* rutile GeO2 (P42/mnm), yttrium substituting for germanium, charge 0, spin 1/2, about Cs symmetry, nucleus: Ge with 6 O at 1.83 to 1.96 Å, 1.96 Å from the atom with the most spin: r2SCAN on HSE06 geometries ⁷³Ge quadrupolar coupling constant 13.8 MHz, local spin population from Voronoi analysis -0.007 electrons
* sapphire (Al2O3), calcium-germanium pair (Ca_Al–Ge_Al), charge +1, spin 1/2, about C1 symmetry, nucleus: Ge with 6 O at 1.88 to 1.92 Å, part of the defect, 5.3 Å from the atom with the most spin: PBEsol on HSE06 geometries ⁷³Ge quadrupolar coupling constant -3.32 MHz, local spin population from Voronoi analysis 0.000 electrons
* wurtzite AlN (P63mc), Ge on Al's site next to interstitial N, charge +1, spin 1/2, about Cs symmetry, nucleus: Ge with 4 N at 1.83 to 1.86 Å, part of the defect, 1.83 Å from the atom with the most spin: DD-PBE0 on HSE06 geometries ⁷³Ge quadrupolar coupling constant -20.2 MHz, local spin population from Voronoi analysis -0.004 electrons